Computed values

DFT-r2SCAN gives MoZn$_5$ (space group Cmmm) an ε$_1$ at 633 nm of 7.8 and an imaginary permittivity ε″ at 633 nm of 20.
r2SCAN+U gives CrCmO$_4$ (space group I4$_1$22) a valence-band hole effective mass within the ab plane of 13 m_e and a m$_h$* (∥ c) of 1.9 m_e.
r2SCAN + spin-orbit coupling gives RbH$_2$SeI (space group Pmma) a spin splitting ΔE$_{VB}$ of 0.00 meV, a coefficient α of the SOC-induced valence-band spin splitting of 0.00 eV Å, a conduction-band spin splitting of 0.00 meV and a spin-splitting parameter α of the conduction band of 0.00 eV Å.
r2SCAN+rVV10 predicts that MnNbS$_5$ (space group P2$_1$/m) has a bulk modulus of 35 GPa.
DFT-r2SCAN predicts that CaNi$_2$Sn$_2$ (space group I4/mmm) has a Ni quadrupolar coupling magnitude of 0.258 MHz, a maximum nickel nuclear quadrupole resonance (NQR) frequency of 0.129 MHz, a principal EFG component V$_{zz}$ at the Sn site of 12.3 ×10²¹ V/m² and a Sn quadrupolar asymmetry parameter η$_Q$ of 0.00.
r2SCAN+rVV10 predicts that Cs$_4$AgI$_2$Cl (space group P2/m) has a number of 5p electrons per cesium atom in filled states of 6.0, an occupied Cs 5p band center relative to the valence band maximum of -8.62 eV, a number of 4d electrons per silver atom in filled states of 10, an occupied Ag 4d band center relative to the valence band maximum of -2.88 eV, a number of 5p electrons per iodine atom in filled states of 5.7 and an occupied I 5p band center relative to the valence band maximum of -2.10 eV.
DFT-r2SCAN gives Rb$_2$LiBiF$_6$ (space group Fm$\bar{3}$m) a number of 2p electrons per fluorine atom in filled states of 5.7 and an occupied F 2p band center relative to the valence band maximum of -2.66 eV.
DFT-r2SCAN predicts that Sr$_2$SnGe (space group Amm2) has a total DOS at the Fermi energy calculated with SOC of 0.32 per eV per atom.
r2SCAN+rVV10 predicts that RbMgPuCl$_6$ (space group P$\bar{3}$1c) has a density of states effective mass for electrons of 13 m_e, a conduction band effective density of states N$_c$ at 300 K of 1.2e+21 cm^-3, an E(next same-spin CB) − E(lowest CB) of 0.00 eV, an energy separation to the opposite-spin conduction band minimum of 1.66 eV, an effective hole mass for density of states calculations of 24 m_e and a VB effective density of states at 300 K of 2.9e+21 cm^-3.
DFT-r2SCAN predicts that Na3Ga(SO4)3 (space group R-3) has a cell volume per atom of 12 Å³/atom.
r2SCAN+rVV10 gives Nb$_2$VTe$_2$Se$_4$ (space group P3m1) a site-resolved magnetic moment (V) of -1.17 μ_B.
DFT-r2SCAN gives Sc7Sb (space group Fm-3m) a small-sphere absorption in water over the 400–700 nm range of 24 μm²/μm³ and a small-sphere absorption in water over the 700–1350 nm range of 5.8 μm²/μm³.